DFT results

LaIr4In (F-43m) | DFT-r2SCAN | electric field gradient (EFG) V_zz at iridium nuclei -19.7 ×10²¹ V/m² | Ir-site field-gradient asymmetry parameter 0.00 | magnitude of C_Q(Ir) 389 MHz | frequency of the uppermost Ir NQR line 195 MHz
F-43m GaN(110) on R-3m Bi2Te3(0001) | r²SCAN+rVV10 with HSE06 band edges | valence band offset of the film with respect to the substrate -0.90 eV | conduction band offset of the film with respect to the substrate 2.02 eV
GdPdHg (P-62m) | DFT-r2SCAN | Gd-site field-gradient asymmetry parameter 0.35 | electric field gradient (EFG) V_zz at mercury nuclei 6.83 ×10²¹ V/m² | Hg-site field-gradient asymmetry parameter 0.43
Ti2CoPt (P4/mmm) | DFT-r2SCAN | total magnon bandwidth W_mag 253 meV